Calculated properties

* Ga2SnO4 [Ama2]: r²SCAN shear modulus G 24 GPa, Young's modulus (Y) 64 GPa
* fresnoite-type Cs2V3O8: r²SCAN shear modulus G 22 GPa, Young's modulus (Y) 56 GPa
* HfNbC2 [R-3m]: r²SCAN shear modulus G 208 GPa, Young's modulus (Y) 500 GPa
* LiHoGe [P-62m]: r²SCAN shear modulus G 53 GPa, Young's modulus (Y) 126 GPa
* Zr4Co2In4Pb [P2/m]: r²SCAN shear modulus G 57 GPa, Young's modulus (Y) 142 GPa
* Ti4Al3 [I4/mmm]: r2SCAN+rVV10 shear modulus G 69 GPa, Young's modulus (Y) 174 GPa
* Na2SnBr4 [Cmmm]: r2SCAN+rVV10 shear modulus G 10 GPa, Young's modulus (Y) 24 GPa
* Sc4Bi3Se [Cmmm]: r2SCAN+rVV10 shear modulus G 42 GPa, Young's modulus (Y) 105 GPa
* thortveitite-type Cd2As2O7 [C2/m]: r²SCAN shear modulus G 36 GPa, Young's modulus (Y) 96 GPa
* MnSnF6 [R-3]: r2SCAN+U shear modulus G 20 GPa, Young's modulus (Y) 43 GPa
* Cu2ZnSiSe3S [Cm]: r²SCAN shear modulus G 33 GPa, Young's modulus (Y) 86 GPa
* Tm5AsS4 [Immm]: r²SCAN shear modulus G 56 GPa, Young's modulus (Y) 142 GPa